First-principles data

low-density amorphous InGaZnO₄ (5.53 g/cm³), H atom (neighbours Zn at 1.69 Å (which has 4 O), In at 2.43 Å (4 O); nearest O at 2.27 and 2.60 Å) with the most spin in its sphere at interstitial H (charge 0; as H on metal; nearest metals Zn at 1.7 Å, In at 2.4 Å, Zn at 2.7 Å, Zn at 3.0 Å and Zn at 3.8 Å); LAK on r2SCAN geometries (remark: a learned potential made the glass; the structure isn't a minimum in HSE06; this form is never the stable one in HSE06); integrated s spin density within the atom's PAW sphere: 0.214 electrons